Computed values

MACE-MPA-0 (machine-learned potential) predicts that Rh5Ag3 (Pmm2) has a minimum optical phonon frequency ω_min at the Γ point (imaginary modes negative) of 52.53 cm-1.

PET-MAD-S 1.6 (machine-learned potential) predicts that Ga3B4N6As (R3m) has a minimum optical phonon frequency ω_min at the Γ point (imaginary modes negative) of 62.98 cm-1.

MACE-MPA-0 (machine-learned potential) gives Na2Nb2Se3Te (P3m1) a minimum optical phonon frequency ω_min at the Γ point (imaginary modes negative) of 34.15 cm-1.

GGA-PBEsol gives Ni8As2P (C2/m) a minimum optical phonon frequency ω_min at the Γ point (imaginary modes negative) of 12.50 cm-1.

HSEsol gives Ti2WAl2 (C2/m) a minimum optical phonon frequency ω_min at the Γ point (imaginary modes negative) of 145.9 cm-1.

GGA-PBEsol gives ordered Ge0.5Si0.5O2 (C2221) a minimum optical phonon frequency ω_min at the Γ point (imaginary modes negative) of 61.99 cm-1, a mean clamped-ion dielectric constant of 2.580 and a mean long-wavelength refractive index of 1.606.

MACE-MPA-0 (machine-learned potential) predicts that LaAu2Cu2 (I4/mmm) has a minimum optical phonon frequency ω_min at the Γ point (imaginary modes negative) of 43.22 cm-1.

SevenNet-0 (machine-learned potential) gives LuSiO (R-3m) a minimum optical phonon frequency ω_min at the Γ point (imaginary modes negative) of 84.21 cm-1.

SevenNet-l3i5+D3(BJ) (machine-learned potential) predicts that TlTaO4 (P2/c) has a minimum optical phonon frequency ω_min at the Γ point (imaginary modes negative) of 78.35 cm-1.

SevenNet-l3i5 (machine-learned potential) gives Na3In3Ga2N6 (P-6) a minimum optical phonon frequency ω_min at the Γ point (imaginary modes negative) of 63.90 cm-1.

GGA-PBEsol predicts that Y3CuO6 (P-1) has a minimum optical phonon frequency ω_min at the Γ point (imaginary modes negative) of 92.23 cm-1.

PET-OMat-S (machine-learned potential) gives Hf2ZrMoN2 (Amm2) a minimum optical phonon frequency ω_min at the Γ point (imaginary modes negative) of -32.01 cm-1.

r2SCAN+D3(BJ) gives Nb5Se2 (I4/mmm) a minimum optical phonon frequency ω_min at the Γ point (imaginary modes negative) of 23.33 cm-1.

r²SCAN gives Ta2Ag9Ni (P4/mmm) (remark: doubtful) a minimum optical phonon frequency ω_min at the Γ point (imaginary modes negative) of 53.29 cm-1.

AM05 gives alpha-lithium nitride (+2% biaxial (0001) strain at constant perpendicular cell length) a minimum optical phonon frequency ω_min at the Γ point (imaginary modes negative) of -33.89 cm-1.

EAM (force field) predicts that Ti2CoCuAl4 (R-3m) has a minimum optical phonon frequency ω_min at the Γ point (imaginary modes negative) of 41.41 cm-1.

Stillinger-Weber (force field) gives Zn6SSe2Te3 (Pm) a minimum optical phonon frequency ω_min at the Γ point (imaginary modes negative) of 62.46 cm-1.

GGA-PBEsol gives Cu2ZnIn2Se5 (Cm) a minimum optical phonon frequency ω_min at the Γ point (imaginary modes negative) of 41.41 cm-1.

SevenNet-0 (machine-learned potential) predicts that W3C2 (Cmcm) has a minimum optical phonon frequency ω_min at the Γ point (imaginary modes negative) of 31.25 cm-1.

SevenNet-l3i5 (machine-learned potential) gives IrFeBi2O8 (Cmmm) a minimum optical phonon frequency ω_min at the Γ point (imaginary modes negative) of 51.93 cm-1.

PET-OMAD-S (machine-learned potential) gives Y4Au3Zn (P4/mmm) a minimum optical phonon frequency ω_min at the Γ point (imaginary modes negative) of 42.82 cm-1.

GGA-PBEsol gives CsAgBr2I (I4/mmm) (remark: doubtful) a minimum optical phonon frequency ω_min at the Γ point (imaginary modes negative) of -59.03 cm-1.

r2SCAN+D3(BJ) gives CCl3F3Si (C2/m) (under 2 GPa pressure) a minimum optical phonon frequency ω_min at the Γ point (imaginary modes negative) of 16.07 cm-1.

MACE-MPA-0 (machine-learned potential) predicts that Sn3FeNi12 (P4/mmm) has a minimum optical phonon frequency ω_min at the Γ point (imaginary modes negative) of 72.10 cm-1.